Calculated properties

tetragonal Ta₃Si₅ (P4/mmm, no. 123) was studied in r2SCAN, where its density of states within about 0.2 eV of the Fermi energy equals 0.736 states/eV per atom.
Ni2InAl (P4/mmm) was studied in PBE, where its density of states within about 0.2 eV of the Fermi energy equals 0.447 states/eV per atom and its average Fermi velocity equals 6.950 10⁵ m/s.
A two-dimensional (2D) nanosheet of nickelous oxide (biaxially strained in plane by -1%) was studied in MS2, where its density of states within about 0.2 eV of the Fermi energy equals 0.613 states/eV per atom, its degree of spin polarisation around EF equals -45.02 %, its maximum local spin moment equals 0.961 μ_B, its energy relative to the unstrained structure equals 5.214 meV/atom and its average in-plane stress (tensile positive) equals -2.035 N/m.
sudburyite (palladium monoantimonide) was studied in PBE, where its density of states within about 0.2 eV of the Fermi energy equals 0.476 states/eV per atom.
Within LDA, Pd3Pt3Si2 (Pmmm) is found to have a density of states within about 0.2 eV of the Fermi energy of 0.314 states/eV per atom.
Within PBEsol, A15 OsMo₃ (-1.2% (001) biaxial strain) is found to have a density of states within about 0.2 eV of the Fermi energy of 0.987 states/eV per atom, an energy relative to the unstrained structure of 8.462 meV/atom and a mean in-plane normal stress in the tension-positive convention of -7.638 GPa.
monoclinic Ti₂ZrNb₂N₅ (Cm, no. 8) was studied in PBE, where its density of states within about 0.2 eV of the Fermi energy equals 0.402 states/eV per atom.
Ta2GeSi3 (Amm2) was studied in PW91, where its density of states within about 0.2 eV of the Fermi energy equals 0.280 states/eV per atom.
hexagonal GaVP (P6̄2m, no. 189) was studied in PBE, where its density of states within about 0.2 eV of the Fermi energy equals 0.716 states/eV per atom.
orthorhombic CdCa₂Sb (Amm2, no. 38) was studied in PBEsol, where its density of states within about 0.2 eV of the Fermi energy equals 0.290 states/eV per atom and its average Fermi velocity equals 4.824 10⁵ m/s.
Within PBE, hexagonal ZrTa₄N₅ (P6̄m2, no. 187) is found to have a density of states within about 0.2 eV of the Fermi energy of 0.232 states/eV per atom.
tetragonal Y₂SmO₄Cl (P4/mmm, no. 123) was studied in PBEsol, where its density of states within about 0.2 eV of the Fermi energy equals 0.747 states/eV per atom, its degree of spin polarisation around EF equals 100 % and its maximum local spin moment equals 5.097 μ_B.
MoGeSi (I4mm) (-1.5% biaxial strain in the (001) plane) was studied in LDA, where its density of states within about 0.2 eV of the Fermi energy equals 0.142 states/eV per atom, its energy relative to the unstrained structure equals 9.430 meV/atom, its mean in-plane normal stress in the tension-positive convention equals -7.345 GPa and its average Fermi velocity equals 4.545 10⁵ m/s.
orthorhombic Al₄PtCoIr₂ (Cmmm, no. 65) was studied in PBEsol, where its density of states within about 0.2 eV of the Fermi energy equals 0.373 states/eV per atom, its degree of spin polarisation around EF equals 1.92 % and its maximum local spin moment equals 0.768 μ_B.
Within PBEsol, rhombohedral SnZnS₂ (R3̄m, no. 166) (with the lattice vectors of ZnGeS₂) (remark: doubtful) is found to have a density of states within about 0.2 eV of the Fermi energy of 0.141 states/eV per atom.
Within PBE, tetragonal AlW₄Nb₂Ta (P4/mmm, no. 123) is found to have a density of states within about 0.2 eV of the Fermi energy of 0.867 states/eV per atom, a GH of 72.87 GPa, a VRH Young's modulus of 196.9 GPa, a C11 of 328.6 GPa, a C12 of 149.0 GPa and a C13 of 182.9 GPa.
Within PBEsol, hexagonal Zn₂ScTe₃F (P6̄m2, no. 187) is found to have a density of states within about 0.2 eV of the Fermi energy of 0.150 states/eV per atom.
HfVMo2N4 (Pmm2) was studied in r2SCAN, where its density of states within about 0.2 eV of the Fermi energy equals 0.309 states/eV per atom.
Within PBE+SOC, Zr2InS3 (P-3m1) is found to have a density of states within about 0.2 eV of the Fermi energy of 0.479 states/eV per atom.
Ru2NiSi6 (I4/mmm) was studied in LAK, where its density of states within about 0.2 eV of the Fermi energy equals 0.450 states/eV per atom.
Within LDA, orthorhombic Ga₂NiLa (Cmmm, no. 65) (+2.25% (001) biaxial strain) is found to have a density of states within about 0.2 eV of the Fermi energy of 0.703 states/eV per atom, an energy relative to the unstrained structure of 10.23 meV/atom and a mean in-plane normal stress in the tension-positive convention of 4.073 GPa.
Within RPBE, VFeCoGe (F-43m) is found to have a density of states within about 0.2 eV of the Fermi energy of 0.460 states/eV per atom, an average Fermi velocity of 2.144 10⁵ m/s, a degree of spin polarisation around EF of 81.58 % and a maximum local spin moment of 1.042 μ_B.
orthorhombic NbZrSi₂ (Pmmm, no. 47) was studied in r2SCAN, where its density of states within about 0.2 eV of the Fermi energy equals 0.521 states/eV per atom.
Within LDA, RuVO4 (Cmmm) (+1% biaxial strain in the (001) plane) is found to have a density of states within about 0.2 eV of the Fermi energy of 0.559 states/eV per atom.